DFT results

We ran HSE06 on $\mathrm{Mg_{Si}}$ in β-trisilicon tetranitride (space group #176) (charge 0, spin 1, about Cs symmetry, nucleus: N with 3 Si at 1.74 to 1.77 Å, 2.84 Å from the atom with the most spin, mean of 2 alike) and found that its a$_{iso}$(¹⁴N) is 3.12 MHz, its ¹⁴N anisotropic hyperfine constant b (A∥ = a + 2b) is 2.52 MHz, its ¹⁴N nuclear quadrupole coupling constant is -1.48 MHz, its asymmetry of the EFG tensor is 0.03, its ∫(ρ↑ − ρ↓) dV over the atom's Voronoi cell is 0.087 electrons and its s-projected spin magnetization within the atom's PAW sphere is 0.003 electrons.